First-principles data

Hf-Pd-Au compound Hf2PdAu [Fm-3m, #225]; HSE06; energy of formation -0.5 eV per atom
W2O2IBr3 [P1, #1]; LDA; energy of formation -1.6 eV per atom
KTlSe2 (potassium thallium selenide) [I4/mcm, #140]; PBEsol; energy of formation -0.6 eV per atom
HRhTe2 [Pmn21]; r2SCAN+D3(BJ); energy of formation -0.2 eV per atom